{"formula": "clean AlN(101̄0)", "case": "etch step Cl2(g) → Cl (on 1 Al and 1 N) + Cl (on 1 Al) (Cl2 breaking its Cl-Cl bond), surface unit cell of 0.93 nm²", "xc": "ωB97M-V//r2SCAN+rVV10", "remark": "not checked against measurements", "E_ads of the reactant prior to reaction (more negative = stronger binding) [eV]": -0.62, "energy of the product relative to the separated reactants [eV]": -3.15}
{"formula": "Si₀.₅Ge₀.₅(100)-(2×1) surface, each dimer atom capped by one Cl", "case": "etch step Cl2(g) → 2 Cl (together on the site's own Si), with the surface's Ge-Si (the named bond) and Si-Cl parted (the first reaction of Cl2 near the Si-Ge back bond of (*Ge)(*Si)SiCl2; once the site has reacted with 1 Cl2), surface unit cell of 1.22 nm²", "xc": "HSE06-D3(BJ)//r2SCAN+rVV10 with a ωB97M-V cluster correction", "remark": "not checked against measurements; includes the strain of a crowded layer; one random arrangement of the alloy", "E_ads of the reactant prior to reaction (more negative = stronger binding) [eV]": -0.21, "energy of the product relative to the separated reactants [eV]": -2.33}
{"formula": "β-Si3N4(0001) with 6.0 NH2 and 6.0 NH per nm²", "case": "reaction N-H* + HfCp(NMe2)3 → N-Hf(NMe2)3* + CpH (first ligand exchange), 1.50 nm² cell", "xc": "ωB97M-V//r2SCAN+rVV10", "remark": "not checked against measurements", "adsorption energy before reaction, E(adsorbed) − E(separated) [eV]": -0.86, "reaction energy from separated reactants to separated products [eV]": 0.35, "energy of the separated products relative to the separated reactants, at the best site found [eV]": 0.13, "pre-desorption reaction energy, from separated reactants to adsorbed products [eV]": -0.09, "energy cost of desorbing the gaseous product from the surface [eV]": 0.44}
{"formula": "α-cristobalite SiO₂(101) with 4.9 F atoms per nm²", "case": "etch step F2(g) → 2 F (near the surface, with no covalent bond to it), with none of the surface's bonds parted, where F isn't free, but shares its unpaired electron with O, 2.0 Å away (the first reaction of F2 near the Si-O back bond of (*O)SiF3; once the site has reacted with 2 HF), surface unit cell of 1.63 nm²", "xc": "ωB97M-V//r2SCAN+rVV10", "remark": "not checked against measurements", "E_ads of the reactant prior to reaction (more negative = stronger binding) [eV]": -0.10, "energy of the product relative to the separated reactants [eV]": 1.27}
{"formula": "hydroxylated wurtzite ZnO(0001) (5.6 bridging OH nm⁻²)", "case": "reaction O-H* + InMe3 → O-InMe2* + CH4 (first ligand exchange), surface cell area 1.08 nm²", "xc": "rev-vdW-DF2//r2SCAN+rVV10", "remark": "not checked against measurements; the polar slab has an unscreened field", "adsorption energy before reaction, E(adsorbed) − E(separated) [eV]": -1.08, "reaction energy from separated reactants to separated products [eV]": -1.80, "energy of the separated products relative to the separated reactants, at the best site found [eV]": -1.87, "pre-desorption reaction energy, from separated reactants to adsorbed products [eV]": -1.99, "energy cost of desorbing the gaseous product from the surface [eV]": 0.19}
{"formula": "Ge(110), with one H on each top Ge atom", "case": "etch step (*Ge)(*GeH)2GeH + HCl(g) → (*Ge)(*GeH)2GeCl + H2(g) (HCl replacing H), 1.36 nm² cell", "xc": "RPBE//r2SCAN+rVV10", "remark": "not checked against measurements", "E_ads = E(surface + reactant) − E(surface) − E(reactant) [eV]": 0.03, "reaction energy from separated reactants to separated products [eV]": -0.47}
{"formula": "4H-SiC(0001̄) with bilayer steps and an adsorbed H layer", "case": "reaction NH2(g) + H* → NH3(g) (abstraction by a radical) at a surface Si atom at a step's edge, surface cell area 2.62 nm²", "xc": "rev-vdW-DF2//r2SCAN+rVV10", "remark": "not checked against measurements", "adsorption energy before reaction, E(adsorbed) − E(separated) [eV]": -0.27, "reaction energy from separated reactants to separated products [eV]": -1.06, "pre-desorption reaction energy, from separated reactants to adsorbed products [eV]": -1.30, "energy cost of desorbing the gaseous product from the surface [eV]": 0.24}
{"formula": "H-terminated Si(110)", "case": "reaction SiCl2(g) + H* → SiHCl2* (insertion in a surface bond) at a surface Si atom, surface cell area 1.25 nm²", "xc": "r2SCAN+rVV10", "remark": "not checked against measurements", "adsorption energy before reaction, E(adsorbed) − E(separated) [eV]": -0.52, "E(product) − E(separated reactants) [eV]": -1.92}